clean Cu(111) surface, reaction Ru(tmm)(CO)3 → Ru(tmm)(CO)2* + CO* (Ru(tmm)(CO)3 = tricarbonyl(trimethylenemethane)ruthenium) at a full inhibitor layer of 1,3-diisopropylimidazol-2-ylidene (bound by IiPr → IiPr*; 1.3 per nm²), less one molecule per cell,, supercell area of 1.48 nm²
functional: rev-vdW-DF2//r2SCAN+rVV10
remark: not checked against measurements
apparent activation energy relative to the separated reactants: -0.19 eV
activation energy from the adsorbed state: 0.31 eV
transition-state energy difference between the inhibited and uninhibited surfaces (inhibited − uninhibited, each at its best site): -0.14 eV
ΔE_rxn (separated reactants → adsorbed products): -1.21 eV

OH-terminated a-MoO3 (4.1 OH/nm²) as a model for molybdenum native oxide, bis(ethylcyclopentadienyl)ruthenium adsorbed on a full inhibitor layer of ethanol (bound by EtOH + OH* → C2H5O* + H2O; 3.4 per nm²), less one molecule per cell,, supercell area of 1.46 nm²
functional: transition-state theory on rev-vdW-DF2//r2SCAN+rVV10
remark: not checked against measurements; one patch of a glass that a learned potential made; the adsorbed precursor is ionized, so this holds only at about one per cell; with estimated vibrations
Arrhenius activation energy E_a,des for desorption of the intact molecule, T = 250 °C: 0.65 eV
log10[k_des,mol (s⁻¹)] at 150 °C: 10.5
log10[k_des,mol (s⁻¹)] at 250 °C: 12.0
log10[k_des,mol (s⁻¹)] at 350 °C: 13.0

clean TiN(100) surface, reaction [C6H6N]* + Mo(CO)6 → [C6H6N]Mo(CO)5* + CO at a full inhibitor layer of aniline (bound by aniline → C6H6N* + ½ H2; 4.5 per nm²), less one molecule per cell,, in-plane cell area 1.78 nm², pressure of the gas 10 Pa
functional: transition-state theory on optB88-vdW//r2SCAN+rVV10
remark: not checked against measurements; its electronic state is in doubt; with estimated vibrations
log10(net TOF / s⁻¹) at 150 °C, without competing reactions: -12.6
log10(net TOF / s⁻¹) at 250 °C, without competing reactions: -10.7
log10(net TOF / s⁻¹) at 350 °C, without competing reactions: -9.4

bare Ru(10-10), reaction Hf(NMe2)4 → Hf(NMe2)3* + NMe2* (Hf(NMe2)4 = tetrakis(dimethylamido)hafnium) at a full inhibitor layer of aniline (bound by aniline → C6H6N* + ½ H2; 3.3 per nm²), 0.92 nm² cell
functional: rev-vdW-DF2//r2SCAN+rVV10
remark: not checked against measurements; its electronic state is in doubt; r2SCAN+rVV10's magnetism here may be an artefact; the inhibitors move aside, over an unknown barrier
apparent activation energy relative to the separated reactants: 2.08 eV
transition-state energy difference between the inhibited and uninhibited surfaces (inhibited − uninhibited, each at its best site): 5.58 eV
ΔE_rxn (separated reactants → adsorbed products): 1.45 eV

a-SiO2 with an OH site density of 4.1 sites/nm², reaction O-[C3H9Si]* + Ta(NtBu)(NMe2)3 → O-Ta(NtBu)(NMe2)2* + [C3H9Si]NMe2 (Ta(NtBu)(NMe2)3 = (tert-butylimido)tris(dimethylamido)tantalum) at a full inhibitor layer of (dimethylamino)trimethylsilane (bound by SiMe3(NMe2) + H* → SiC3H9* + C2H7N; 2.8 per nm²), less one molecule per cell,, supercell area of 1.45 nm²
functional: optB88-vdW//r2SCAN+rVV10
remark: not checked against measurements; one patch of a glass that a learned potential made; the slab has a lower form
ΔE_rxn (separated reactants → adsorbed products): 0.49 eV
reaction energy from the separated reactants to the separated products: 0.14 eV

a-HfO2 with an OH site density of 6.7 sites/nm², reaction Hf(NEtMe)4 → HfC12H32N4(H)* (in which the surface's O-H bond parts, with what it took from the surface in brackets; Hf(NEtMe)4 = tetrakis(ethylmethylamido)hafnium) at a full inhibitor layer of trimethoxy(propyl)silane (bound by Si(nPr)(OMe)3 + H* → SiC5H13O2* + CH4O; 2.5 per nm²), less one molecule per cell,, in-plane cell area 1.19 nm², pressure of the gas 10 Pa
functional: transition-state theory on r2SCAN+rVV10
remark: not checked against measurements; one patch of a glass that a learned potential made; with estimated vibrations
log k_b (base 10, backward reaction, s⁻¹) at 250 °C: 11.9

Si(100)-(2×1), with one NH2 and one H on each dimer, and every NH2 on the same side of the row, reaction Si-H* + MoCl5 → Si-Cl* + MoHCl4, 1.18 nm² cell
functional: rev-vdW-DF2//r2SCAN+rVV10
remark: not checked against measurements
ΔE_rxn (separated reactants → adsorbed products): -0.80 eV
reaction energy from the separated reactants to the separated products: -0.25 eV
energy cost of desorbing the volatile by-product: 0.55 eV

hydroxylated hexagonal La2O3(0001), with 10.0 OH per nm², tetrakis(dimethylamido)hafnium adsorbed on a full inhibitor layer of aniline (bound by aniline + OH* → C6H6N* + H2O; 3.3 per nm²), less one molecule per cell,, 1.20 nm² cell
functional: transition-state theory on optB88-vdW//r2SCAN+rVV10
remark: not checked against measurements; the slab has a lower form; the surface has many forms, and lower ones may exist; with estimated vibrations
Arrhenius activation energy E_a,des for desorption of the intact molecule, T = 250 °C: 1.04 eV
log10[k_des,mol (s⁻¹)] at 150 °C: 6.7
log10[k_des,mol (s⁻¹)] at 250 °C: 9.1
log10[k_des,mol (s⁻¹)] at 350 °C: 10.7

a-Al2O3 with an OH site density of 7.2 sites/nm², reaction O-H* + MoO2Cl2 → O-MoO2Cl* + HCl at a full inhibitor layer of octylphosphonic acid (bound by OctPO3H2 → OctPO3H2*; 4.5 per nm²), less one molecule per cell,, supercell area of 1.11 nm²
functional: optB88-vdW//r2SCAN+rVV10
remark: not checked against measurements; one patch of a glass that a learned potential made; the reference layer relaxed to a lower form; the slab has a lower form
reaction energy from the separated reactants to the separated products: 0.31 eV

clean W(110) surface, reaction Ru(tmm)(CO)3 → C7H5O3Ru* + H* (by C-H scission; Ru(tmm)(CO)3 = tricarbonyl(trimethylenemethane)ruthenium) at a full inhibitor layer of butanethiol (bound by BuSH → C4H9S* + ½ H2; 6.1 per nm²), in-plane cell area 1.48 nm², pressure of the gas 10 Pa
functional: transition-state theory on r2SCAN+rVV10
remark: not checked against measurements; a structure isn't fully relaxed; from a constrained structure, not a true saddle; with estimated vibrations
Arrhenius activation energy at 250 °C, relative to the adsorbed state: 4.20 eV
lg(A/s⁻¹) for the forward reaction of the adsorbed reactant, T = 250 °C: 10.3
base-10 logarithm of the unimolecular rate constant from the adsorbed state in s⁻¹ at 250 °C: -30.1
decadic logarithm of the reaction probability per incident molecule at 250 °C: -45.6

H-passivated Ge(100)-2×1 with each dimer atom bonded to one H, reaction Ge-H* + SiHCl3 → Ge-Cl* + SiH2Cl2, supercell area of 1.28 nm²
functional: rev-vdW-DF2//r2SCAN+rVV10
remark: r2SCAN+rVV10 missed its lab check on barriers
activation energy from the adsorbed state: 1.20 eV
apparent activation energy relative to the separated reactants: 0.93 eV

non-crystalline Si3N4 with 4.3 surface NH2 and 4.3 surface NH per square nanometer, reaction C2H5S2* + H* → ethanedithiol at a full inhibitor layer of 1,2-ethanedithiol (bound by ethanedithiol + NH2* → C2H5S2* + NH3; 3.4 per nm²), supercell area of 1.16 nm²
functional: rev-vdW-DF2//r2SCAN+rVV10
remark: r2SCAN+rVV10 missed its lab check on layers' densities and losses; its edge-sharing tetrahedra may be unusually reactive; one patch of a glass that a learned potential made; the adsorbed product is no minimum; the reference surface relaxed to a lower form; the slab has a lower form
reaction energy ΔE, products in the adsorbed state: 2.75 eV
energy cost of desorbing the volatile by-product: 0.53 eV

model of the native oxide film on cobalt, wurtzite CoO(0001) with bridging OH at a surface density of 5.7 nm⁻², reaction O-[C3H9Si]* + HfCl4 → O-HfCl3* + [C3H9Si]Cl at a full inhibitor layer of (dimethylamino)trimethylsilane (bound by SiMe3(NMe2) + H* → SiC3H9* + C2H7N; 2.8 per nm²), less one molecule per cell,, in-plane cell area 1.40 nm², pressure of the gas 10 Pa
functional: transition-state theory on rev-vdW-DF2//r2SCAN+rVV10
remark: not checked against measurements; a higher saddle may lie on the way; from a constrained structure, not a true saddle; this method nearly closes the oxide's gap; with estimated vibrations
log10(net TOF / s⁻¹) at 150 °C, without competing reactions: -12.7
log10(net TOF / s⁻¹) at 250 °C, without competing reactions: -7.7
log10(net TOF / s⁻¹) at 350 °C, without competing reactions: -4.4

bare NiAl(110), reaction BuSH → SBu* + H* (by S-H scission; BuSH = butanethiol), 0.92 nm² cell
functional: r2SCAN+rVV10
remark: this method missed its lab check on barriers; an unconfirmed saddle
activation energy from the adsorbed state: 0.25 eV
apparent activation energy relative to the separated reactants: -0.72 eV

clean Rh(111) surface, reaction Hf(NMe2)4 → C8H23HfN4* + H* (by C-H scission; Hf(NMe2)4 = tetrakis(dimethylamido)hafnium) at a full inhibitor layer of (dimethylamino)trimethylsilane (bound by SiMe3(NMe2) → SiC5H14N* + ½ H2; 2.0 per nm²), in-plane cell area 0.99 nm², pressure of the gas 10 Pa
functional: transition-state theory on optB88-vdW//r2SCAN+rVV10
remark: not checked against measurements; assumes that the H is carried off; its electronic state is in doubt; r2SCAN+rVV10's magnetism here may be an artefact; with estimated vibrations
log10(net TOF / s⁻¹) at 150 °C, without competing reactions: -2.4
log10(net TOF / s⁻¹) at 250 °C, without competing reactions: -3.2
log10(net TOF / s⁻¹) at 350 °C, without competing reactions: -3.8

native-oxide model for ruthenium consisting of a disordered RuO2 layer on Ru(0001) with 3.8 OH per square nanometre, reaction O-H* + Hf(NEtMe)4 → O-Hf(NEtMe)3* + HNEtMe (Hf(NEtMe)4 = tetrakis(ethylmethylamido)hafnium), supercell area of 1.57 nm²
functional: r2SCAN+rVV10
remark: a structure isn't fully relaxed; one patch of a glass that a learned potential made
H–N separation at the saddle point for the bond that forms: 1.51 Å
Hf–O separation at the saddle point for the bond that forms: 2.20 Å
d_TS(O–H) of the bond cleaved in the reaction: 1.07 Å
d_TS(Hf–N) of the bond cleaved in the reaction: 2.18 Å
lower limit on the imaginary-mode wavenumber at the TS: 216 cm-1

Si0.5Ge0.5(100), with OH on each dimer's Si and H on its Ge, on alternate sides of the row, reaction Ru(EtCp)2 → Ru(EtCp)* + EtCp* (with further changes of bonds, opening one of the surface's Si-Ge bonds; Ru(EtCp)2 = bis(ethylcyclopentadienyl)ruthenium), 1.22 nm² cell, gas at 10 Pa
functional: transition-state theory on r2SCAN+rVV10
remark: this method missed its lab check on sticking probabilities; a higher saddle may lie on the way; one random arrangement of the alloy; with estimated vibrations
lg(A/s⁻¹) for the forward reaction of the adsorbed reactant, T = 250 °C: 12.7
base-10 logarithm of the unimolecular rate constant from the adsorbed state in s⁻¹ at 250 °C: -20.6

clean Mo(110) surface, reaction InCp → In* + C5H5* (InCp = (cyclopentadienyl)indium) at a full inhibitor layer of butanethiol (bound by BuSH → C4H9S* + ½ H2; 5.9 per nm²), supercell area of 1.54 nm²
functional: rev-vdW-DF2//r2SCAN+rVV10
remark: not checked against measurements; a higher saddle may lie on the way; from a constrained structure, not a true saddle; other bonds change too; the inhibitors move aside, over an unknown barrier; the top may be a constrained point on the way into the layer
apparent activation energy relative to the separated reactants: 2.23 eV
transition-state energy difference between the inhibited and uninhibited surfaces (inhibited − uninhibited, each at its best site): 4.53 eV

bare Pt(111), reaction Hf(NMe2)4 → Hf(NMe2)3* + NMe2* (Hf(NMe2)4 = tetrakis(dimethylamido)hafnium) at a full inhibitor layer of butylphosphonic acid (bound by BuPO3H2 → PC4H10O3* + ½ H2; 4.8 per nm²), less one molecule per cell,, 1.67 nm² cell, gas at 10 Pa
functional: transition-state theory on optB88-vdW//r2SCAN+rVV10
remark: not checked against measurements; a surface atom is drawn up, over an unknown barrier; from a constrained structure, not a true saddle; the reference layer relaxed to a lower form; with estimated vibrations
base-10 logarithm of the unimolecular rate constant from the adsorbed state in s⁻¹ at 250 °C: -28.5

bare cubic-phase TaN(100) with a distortion, reaction MoCl5 → MoCl4* + Cl* at a full inhibitor layer of 3-hexyne (bound by hexyne → C6H9* + ½ H2; 3.2 per nm²), in-plane cell area 1.54 nm², pressure of the gas 10 Pa
functional: transition-state theory on r2SCAN+rVV10
remark: not checked against measurements; each molecule is taken to wait as the bound ion; from a constrained structure, not a true saddle; the adsorbed precursor is ionized, so this holds only at about one per cell; the ideal slab's distortion is peculiar to this cell; the inhibitors move aside, over an unknown barrier; the product can fall back, so it assumes a further step that takes 1 s; the top may be a constrained point on the way into the layer; with estimated vibrations
log10(net TOF / s⁻¹) at 250 °C, without competing reactions: -14.6
log10(net TOF / s⁻¹) at 400 °C, without competing reactions: -12.4
log10(net TOF / s⁻¹) at 550 °C, without competing reactions: -12.9